Q: What does DFT (r2SCAN) give for Nb2CuSn (P4/mmm, No. 123)?
A: The wavenumber of the lowest-lying optical phonon at the Brillouin zone centre (negative if imaginary) is 126.5 cm⁻¹, the e-ph resistivity at 300 K (I ∥ ab) is 15.71 micro-ohm cm, the ρph(300 K) along c is 18.97 micro-ohm cm and the electron mean free path λ (300 K) is 8.660 nm.

Q: What does HSE06+D3 give for PbCl4 (I-42m, No. 121) (at 3 GPa)?
A: The wavenumber of the lowest-lying optical phonon at the Brillouin zone centre (negative if imaginary) is 75.04 cm⁻¹.

Task: estimate the PET-OMAD-S (machine-learned potential) result for PtZnAu2 (I4/mmm).
Answer: arithmetic mean of the Voigt and Reuss shear moduli 39.43 GPa, VRH-averaged elastic modulus E 109.4 GPa, frequency of the highest optical mode at Γ in the computed cell 174.3 cm⁻¹, VRH Poisson's ratio 0.387, longitudinal wave velocity of the polycrystalline aggregate 3.508 km s⁻¹ and transverse wave speed cT in a polycrystalline solid 1.507 km s⁻¹

Task: estimate the DFT-PBEsol result for BeZn3SeTe3 (Pmm2, No. 25) (remark: doubtful).
Answer: hole eff. mass (directional harmonic avg.) 0.418 m_e